Calculated properties

[HSE06] Pd3InSnBi (space group R3, No. 146): formation energy = -0.5 eV atom⁻¹
[r2SCAN] ScCu2AlO4 (space group P-3m1, No. 164): formation energy = -2.4 eV atom⁻¹
[PET-OMat-S (machine-learned potential)] LaYGa2Ge2 (space group P-3m1) (remark: doubtful: this method may have relaxed the cell to another structure than the given one): formation energy = -0.7 eV atom⁻¹
[r2SCAN+rVV10] HfIr2B2 (space group I4/mmm, No. 139): formation energy = -0.7 eV atom⁻¹
[WC] SrAu2Ge2 (space group I4/mmm, No. 139): formation energy = -0.5 eV atom⁻¹
[r2SCAN+D3(BJ)] SrSb2O4 (space group C2/m, No. 12): formation energy = -2.0 eV atom⁻¹
[AM05] Ti5In3 (space group Cmmm, No. 65) (remark: doubtful: it includes the strain energy of another functional's geometry): formation energy = -0.2 eV atom⁻¹
[PET-OMAD-S (machine-learned potential)] Sr2Ag2Al (space group Immm, No. 71): formation energy = -0.3 eV atom⁻¹